Task: estimate the HSE06 result for ZrNbCGe (P-3m1, trigonal).
Answer: DOS within ~0.2 eV of EF 0.300 states/eV per atom

Task: estimate the HSE06 result for the V_Ni^0 defect (site 2 of 2) in Ni2Ag2Cu2Al9 intermetallic (P3m1, trigonal) (45-atom supercell, elemental reference states) (remark: doubtful: it includes the strain energy of another functional's geometry).
Answer: ΔEf 2.3 eV

Q: What does HSE06 give for the (10-10) surface of V2W (P63/mmc) (4.2 Å film)?
A: The calculated E_gap is 0.0 eV.

Task: estimate the HSE06 result for a neutral In vacancy (site 7 of 8) in In8N5As3 (P3m1) (48-atom cell) (remark: doubtful).
Answer: DOS within ~0.4 eV of EF 0.098 states/eV per atom

Task: estimate the PBEsol result for Zr4NbAu3 intermetallic (P4/mmm, tetragonal).
Answer: DOS within ~0.4 eV of EF 1.099 states/eV per atom

Task: estimate the LDA result for HfZrV2S8 (C2/m) (remark: doubtful: the cells may differ in a second way, such as a distortion that only some of them made, so their differences needn't come from the stated change).
Answer: calculated E_gap 0.0 eV

Task: estimate the TASK result for the Pb_W defect in 2H-WTe2 (P63/mmc, hexagonal) (1/8 substitution) (remark: doubtful: the moment doesn't fit the electron count, so bands are partly filled on this k-mesh).
Answer: calculated E_LUMO − E_HOMO 0.000 eV

Q: What does HSE06 give for the Al_Pt defect in Zr4PtCu intermetallic (P4/mmm, tetragonal) (1/4 substitution)?
A: The DOS within ~0.4 eV of EF is 0.499 states/eV per atom.